a-SiO2 functionalized with OH at 4.1 groups/nm², surface O atom (bonded to Si, and to Al of the adsorbate; 2.2 Å below the adsorbate-free surface's top heavy atom) beside reacted AlMe3 (split into C2H6Al (on O) and CH3 (on Si)), adsorbed at an areal density of 0.69/nm²; HSE06 ΔSCF on r²SCAN+rVV10 geometries (remark: its lab check passed, but had no case like this; one small patch, and a learned potential made the glass; the surface is metastable, as it has a lower form; other products may be lower); O 1s core-electron binding energy (CEBE) from the adsorbate-free substrate's vacuum level on a scale anchored to one measured line: 536.56 eV; O 1s BE shift from the substrate signal: -1.61 eV